We ran r²SCAN on an O atom (bonded to 3 Zn; 2.99 Å from the defect) at an O vacancy (charge +2; the missing O was bonded to 1 In, 1 Ga and 1 Zn; nearest metals In at 2.2 Å, Zn at 2.7 Å, Ga at 2.8 Å, Zn at 3.0 Å and Zn at 3.2 Å) in InGaZnO4 (amorphous, low density, 5.24 g/cm³) (remark: such values missed their lab check; a learned potential made the glass) and found that its quadrupole coupling C_Q of ¹⁷O is 4.03 MHz and its field-gradient asymmetry η is 0.54.